First-principles data

interstitial O at the (11-21)[1-100] symmetric tilt grain boundary in hcp Ti, one O atom per 0.25 nm² of boundary, pulled along its normal at 0 K with the lateral lattice held, 36-site bicrystal 5.1 Å across at its narrowest with boundaries 13 Å apart, strain counted from the clean bicrystal's length, tension positive
functional: RPBE
remark: a lower structure of the boundary may exist; the cell's two boundaries interact; the boundary hardly binds this guest, so it's unlikely to reach this coverage; not fully relaxed; a rearranged structure's, as it has already given way in part
normal stress at 30.75% strain: 9.9 GPa
normal stress at 31.5% strain: 9.8 GPa
normal stress at 33% strain: 10.6 GPa

Ag substituting for Cu at the Σ5 (210)[001] symmetric tilt grain boundary in fcc Cu, one Ag atom per 0.14 nm² of boundary, pulled along its normal at 0 K with the lateral lattice held, 30-site bicrystal 3.6 Å across at its narrowest with boundaries 12 Å apart, strain counted from the clean bicrystal's length, tension positive
functional: r2SCAN
remark: not fully relaxed
normal stress at 18.75% strain: 10.9 GPa
normal stress at 19.5% strain: 10.6 GPa
normal stress at 21% strain: 10.3 GPa

the Σ5 (310)[001] symmetric tilt grain boundary in CsCl-type NiAl, pulled along its normal at 0 K with the lateral lattice held, 112-site bicrystal 5.7 Å across at its narrowest with boundaries 13 Å apart, 450 eV cutoff, strain counted from the clean bicrystal's length, tension positive
functional: RPBE
normal stress at 0% strain: -0.1 GPa
normal stress at 3% strain: 5.5 GPa
normal stress at 6% strain: 9.8 GPa
normal stress at 9% strain: 13.2 GPa
normal stress at 12% strain: 15.9 GPa
normal stress at 15% strain: 17.5 GPa

the (11-22)[1-100] symmetric tilt grain boundary in hcp Ru, pulled along its normal at 0 K with the lateral lattice held, 44-site bicrystal 4.7 Å across at its narrowest with boundaries 13 Å apart, 450 eV cutoff, strain counted from the clean bicrystal's length, tension positive
functional: PBEsol
normal stress at 0% strain: 0.0 GPa
normal stress at 3% strain: 16.2 GPa
normal stress at 6% strain: 28.4 GPa
normal stress at 9% strain: 37.2 GPa
normal stress at 12% strain: 40.4 GPa
normal stress at 12.75% strain: 40.5 GPa

Pb substituting for Al at the Σ7 (321)[-111] symmetric tilt grain boundary in fcc Al, one Pb atom per 0.30 nm² of boundary, pulled along its normal at 0 K with the lateral lattice held, 52-site bicrystal 4.9 Å across at its narrowest with boundaries 14 Å apart, strain counted from the clean bicrystal's length, tension positive
functional: RPBE
remark: not fully relaxed
normal stress at 21% strain: 3.6 GPa
normal stress at 24% strain: 3.4 GPa

a perfect crystal of fcc Ir, pulled normal to (210) at 0 K with the lateral lattice held and no shear, in its smallest cell, which allows no slip, tension positive
functional: PBEsol
normal stress at 18% strain: 50.4 GPa
normal stress at 21% strain: 50.4 GPa
normal stress at 24% strain: 50.5 GPa
normal stress at 27% strain: 50.6 GPa
normal stress at 30% strain: 50.7 GPa
normal stress at 30.75% strain: 50.7 GPa